Calculated properties

Crystal & Space group & Case & Method & Remark & Result \\
\hline
NbVMo2 & P4/mmm & - & PBEsol & - & intrinsic resistivity at 300 K 4.9 μΩ·cm \\
orthorhombic In$_{4}$NP$_{2}$As & Pmm2 & - & PET-OMAD-S (machine-learned potential) & - & enthalpy of formation -0.05 eV per atom \\
tetragonal RuRh$_{2}$Pt & I$\bar{4}$m2 & - & MS0 & - & enthalpy of formation -0.02 eV per atom \\
monoclinic CaZrHf$_{2}$O$_{7}$ & C2 & under biaxial strain of +2% in the (001) plane & HSE06 & - & minimum optical phonon frequency ω$_{min}$ at the Γ point (imaginary modes negative) 68.15 cm⁻¹ \\
cubic ScZrSi$_{4}$ & F$\bar{4}$3m & - & MACE-MPA-0 (machine-learned potential) & - & minimum optical phonon frequency ω$_{min}$ at the Γ point (imaginary modes negative) 81.41 cm⁻¹ \\
MoGeO2 & R-3m & -1% uniaxial strain along [11-20] & SevenNet-0 (machine-learned potential) & - & strain energy 0.175 meV per atom; stress along the uniaxial loading direction (positive for tension) -0.437 GPa \\
rhombohedral Cd$_{4}$ZnSTe$_{4}$ & R3m & - & BLYP+D3(BJ) & doubtful: it includes the strain energy of another functional's geometry & enthalpy of formation -0.36 eV per atom \\
trigonal Hf$_{2}$SnSSe$_{5}$ & P3m1 & uniaxial strain ε = +1.6% along [11$\bar{2}$0] & HSE06+D3(BJ) & - & minimum optical phonon frequency ω$_{min}$ at the Γ point (imaginary modes negative) 22.17 cm⁻¹ \\
ZrVAl2 & I4/mmm & - & WC & - & DOS near E$_{F}$ (about ±0.2 eV) 0.608 states/eV per atom; average Fermi velocity 3.802 10⁵ m/s \\
RbNaTeI6 & P312 & - & LDA & - & effective mass of electrons 0.71 m_0 \\
potassium vanadium iodide KVI3 & #194 & - & PBEsol & not the ground state; doubtful: the gap is so narrow that the bands may be inverted & effective mass of electrons 0.72 m_0 \\
cubic Ru$_{7}$Pd & Im$\bar{3}$m & - & HSEsol & - & mean atomic volume 13.5 Å^3/atom \\